Relaxed structures from a DFT study of OH adsorbed on Si-terminated tetragonal WSi2(112) precovered with 14.5 O per nm²

They can include metastable forms and reference structures, such as a clean host or a free molecule. Learned potentials proposed many of the starting structures, and made any amorphous part.

A slab (HO19Si60W24), relaxed in rev-vdW-DF2 with the first 48 atoms held:
104
Lattice="12.8777 0 0 -3.2607 9.6582 0 0 0 25" pbc="T T F"
Si 3.079 3.092 6
Si 9.518 3.092 6
Si -0.154 6.311 6
Si 6.285 6.311 6
Si 3.051 9.531 6
Si 9.49 9.531 6
Si 5.51 2.3 6.67
Si 11.949 2.3 6.67
Si 2.276 5.519 6.67
Si 8.715 5.519 6.67
Si -0.957 8.739 6.67
Si 5.482 8.739 6.67
W 1.479 1.485 7.322
W 7.918 1.485 7.322
W 4.685 4.705 7.322
W 11.124 4.705 7.322
W 1.451 7.924 7.322
W 7.89 7.924 7.322
Si 3.887 0.671 7.973
Si 10.326 0.671 7.973
Si 0.654 3.89 7.973
Si 7.093 3.89 7.973
Si 3.86 7.109 7.973
Si 10.299 7.109 7.973
Si 3.085 3.098 8.643
Si 9.524 3.098 8.643
Si -0.148 6.317 8.643
Si 6.29 6.317 8.643
Si 3.057 9.537 8.643
Si 9.496 9.537 8.643
W 5.493 2.283 9.294
W 11.932 2.283 9.294
W 2.26 5.503 9.294
W 8.699 5.503 9.294
W -0.973 8.722 9.294
W 5.465 8.722 9.294
Si 1.462 1.468 9.946
Si 7.901 1.468 9.946
Si 4.668 4.688 9.946
Si 11.107 4.688 9.946
Si 1.435 7.907 9.946
Si 7.874 7.907 9.946
Si 3.893 0.676 10.616
Si 10.332 0.676 10.616
Si 0.66 3.896 10.616
Si 7.099 3.896 10.616
Si 3.866 7.115 10.616
Si 10.304 7.115 10.616
W 3.072 3.091 11.233
W 9.521 3.094 11.184
W -0.142 6.305 11.205
W 3.058 9.528 11.201
W 9.49 9.522 11.22
W 6.277 6.335 11.25
Si 11.853 2.19 12.04
Si 5.496 2.329 12.04
Si 8.693 5.536 12.032
Si -0.972 8.764 12.033
Si 2.179 5.413 12.058
Si 5.389 8.701 12.092
Si 1.576 1.511 12.533
Si 8.062 1.517 12.547
Si 4.791 4.725 12.525
Si 11.234 4.733 12.547
Si 8.049 7.907 12.539
Si 1.559 7.977 12.553
W 10.407 7.073 13.143
W 10.291 0.56 13.236
W 3.984 0.679 13.173
W 7.202 3.871 13.176
W 3.785 7.069 13.221
W 0.559 3.839 13.258
O 5.915 0.605 14.517
O 9.153 3.813 14.504
O -0.603 7.1 14.563
Si -2.818 8.857 14.757
O 12.21 0.415 14.946
O 0.039 2.926 14.944
Si 9.709 5.394 14.948
O 3.2 6.093 14.876
Si -0.049 8.7 14.947
O 6.394 9.254 14.903
Si 6.562 2.168 14.965
Si 9.397 2.196 15.021
Si 3.826 2.393 14.986
Si 6.959 5.567 14.983
Si 2.06 4.944 15.065
Si -0.369 5.494 15.08
Si 5.22 8.155 15.094
Si 2.782 8.669 15.093
O 2.81 3.542 15.541
O 5.92 6.705 15.509
O -1.498 9.205 15.72
O 7.951 1.893 15.826
O 8.35 5.835 15.837
Si 12.168 1.833 15.884
O 5.207 2.614 15.869
O 11.079 5.157 15.866
O 1.319 8.425 15.871
O 10.61 2.213 16.154
O 0.909 5.457 16.152
O 4.047 8.619 16.181
H 0.895 1.188 17.314
O 0.009 1.586 17.31

A slab (HO19Si60W24), relaxed in rev-vdW-DF2 with the first 48 atoms held:
104
Lattice="12.8777 0 0 -3.2607 9.6582 0 0 0 25" pbc="T T F"
Si 3.079 3.092 6
Si 9.518 3.092 6
Si -0.154 6.311 6
Si 6.285 6.311 6
Si 3.051 9.531 6
Si 9.49 9.531 6
Si 5.51 2.3 6.67
Si 11.949 2.3 6.67
Si 2.276 5.519 6.67
Si 8.715 5.519 6.67
Si -0.957 8.739 6.67
Si 5.482 8.739 6.67
W 1.479 1.485 7.322
W 7.918 1.485 7.322
W 4.685 4.705 7.322
W 11.124 4.705 7.322
W 1.451 7.924 7.322
W 7.89 7.924 7.322
Si 3.887 0.671 7.973
Si 10.326 0.671 7.973
Si 0.654 3.89 7.973
Si 7.093 3.89 7.973
Si 3.86 7.109 7.973
Si 10.299 7.109 7.973
Si 3.085 3.098 8.643
Si 9.524 3.098 8.643
Si -0.148 6.317 8.643
Si 6.29 6.317 8.643
Si 3.057 9.537 8.643
Si 9.496 9.537 8.643
W 5.493 2.283 9.294
W 11.932 2.283 9.294
W 2.26 5.503 9.294
W 8.699 5.503 9.294
W -0.973 8.722 9.294
W 5.465 8.722 9.294
Si 1.462 1.468 9.946
Si 7.901 1.468 9.946
Si 4.668 4.688 9.946
Si 11.107 4.688 9.946
Si 1.435 7.907 9.946
Si 7.874 7.907 9.946
Si 3.893 0.676 10.616
Si 10.332 0.676 10.616
Si 0.66 3.896 10.616
Si 7.099 3.896 10.616
Si 3.866 7.115 10.616
Si 10.304 7.115 10.616
W 3.078 3.084 11.223
W 9.525 3.091 11.199
W -0.151 6.313 11.184
W 6.279 6.31 11.233
W 3.064 9.524 11.204
W 9.484 9.557 11.253
Si 5.494 2.325 12.037
Si 2.176 5.406 12.043
Si 8.699 5.547 12.045
Si -0.976 8.755 12.035
Si 11.851 2.262 12.08
Si 5.388 8.632 12.056
Si 1.647 1.464 12.54
Si 4.788 4.726 12.535
Si 11.263 4.738 12.544
Si 8 7.941 12.523
Si 1.563 7.954 12.546
Si 8.027 1.538 12.551
W 4 0.635 13.152
W 10.252 0.629 13.217
W 0.604 3.773 13.233
W 7.195 3.892 13.176
W 10.409 7.09 13.179
W 3.767 7.055 13.251
O 5.893 0.642 14.547
O 9.132 3.821 14.516
O -0.511 7.032 14.497
Si 3.69 2.398 14.824
O 0.001 2.797 14.885
O 3.229 6.138 14.927
O 6.417 9.3 14.869
Si 6.45 2.239 14.954
Si -0.28 5.417 15.012
Si 9.766 5.387 14.968
Si 7.026 5.586 15.008
Si 0.05 8.61 14.952
Si -2.698 8.777 14.999
Si 11.704 1.691 15.086
Si 9.276 2.227 15.088
O 2.59 3.606 15.061
Si 5.277 8.149 15.058
Si 2.85 8.699 15.07
O 12.416 0.261 15.543
O 6.021 6.75 15.548
O 5.028 2.717 15.748
O -1.72 5.116 15.828
O 7.821 1.964 15.869
Si 2.505 5.061 15.9
O 8.413 5.819 15.878
O 1.423 8.366 15.867
O -1.305 9.034 15.854
O 0.934 5.428 16.144
O 10.542 2.179 16.174
O 4.124 8.652 16.151
O 3.295 4.837 17.296
H 3.237 5.519 17.982

A slab (O18Si60W24), relaxed in rev-vdW-DF2 with the first 48 atoms held:
102
Lattice="12.8777 0 0 -3.2607 9.6582 0 0 0 25" pbc="T T F"
Si 3.079 3.092 6
Si 9.518 3.092 6
Si -0.154 6.311 6
Si 6.285 6.311 6
Si 3.051 9.531 6
Si 9.49 9.531 6
Si 5.51 2.3 6.67
Si 11.949 2.3 6.67
Si 2.276 5.519 6.67
Si 8.715 5.519 6.67
Si -0.957 8.739 6.67
Si 5.482 8.739 6.67
W 1.479 1.485 7.322
W 7.918 1.485 7.322
W 4.685 4.705 7.322
W 11.124 4.705 7.322
W 1.451 7.924 7.322
W 7.89 7.924 7.322
Si 3.887 0.671 7.973
Si 10.326 0.671 7.973
Si 0.654 3.89 7.973
Si 7.093 3.89 7.973
Si 3.86 7.109 7.973
Si 10.299 7.109 7.973
Si 3.085 3.098 8.643
Si 9.524 3.098 8.643
Si -0.148 6.317 8.643
Si 6.29 6.317 8.643
Si 3.057 9.537 8.643
Si 9.496 9.537 8.643
W 5.493 2.283 9.294
W 11.932 2.283 9.294
W 2.26 5.503 9.294
W 8.699 5.503 9.294
W -0.973 8.722 9.294
W 5.465 8.722 9.294
Si 1.462 1.468 9.946
Si 7.901 1.468 9.946
Si 4.668 4.688 9.946
Si 11.107 4.688 9.946
Si 1.435 7.907 9.946
Si 7.874 7.907 9.946
Si 3.893 0.676 10.616
Si 10.332 0.676 10.616
Si 0.66 3.896 10.616
Si 7.099 3.896 10.616
Si 3.866 7.115 10.616
Si 10.304 7.115 10.616
W 3.079 3.092 11.235
W 9.521 3.092 11.185
W -0.142 6.309 11.199
W 3.059 9.528 11.198
W 9.489 9.531 11.229
W 6.282 6.336 11.252
Si 5.5 2.322 12.046
Si 2.18 5.42 12.038
Si 8.7 5.528 12.037
Si -0.97 8.764 12.037
Si 11.837 2.19 12.056
Si 5.383 8.694 12.088
Si 1.606 1.508 12.534
Si 8.063 1.511 12.547
Si 4.806 4.716 12.52
Si 11.236 4.742 12.545
Si 8.056 7.896 12.53
Si 1.563 7.973 12.553
W 10.408 7.076 13.148
W 10.278 0.542 13.241
W 3.994 0.668 13.177
W 0.554 3.846 13.244
W 7.208 3.863 13.181
W 3.782 7.053 13.222
O 5.93 0.593 14.515
O 9.166 3.808 14.51
O -0.582 7.089 14.545
O -0.093 2.867 14.804
O 3.215 6.031 14.842
Si -2.8 8.848 14.812
O 6.401 9.222 14.883
O 12.225 0.379 15.047
Si 6.566 2.158 14.971
Si 9.406 2.194 15.042
Si 3.822 2.349 15.028
Si 2.072 4.879 15.049
Si 9.718 5.391 14.955
Si 6.969 5.548 15
Si -0.03 8.683 14.957
Si -0.365 5.487 15.065
Si 5.227 8.12 15.093
Si 2.797 8.658 15.093
O 5.934 6.685 15.537
O 2.814 3.497 15.593
O -1.459 9.164 15.742
O 7.954 1.887 15.833
O 8.36 5.821 15.849
O 5.216 2.586 15.884
O 11.09 5.16 15.87
O 1.341 8.404 15.873
Si 12.232 1.853 15.99
O 0.92 5.419 16.126
O 10.616 2.171 16.17
O 4.063 8.604 16.178
